Computed values

Within DFT-HSE06, InAl<sub>3</sub>AsSb<sub>3</sub> (R3m) is found to have a theoretical E<sub>g</sub>^dir of 1.052 eV and a hole effective mass (harmonic mean over directions) of 0.176 m_0.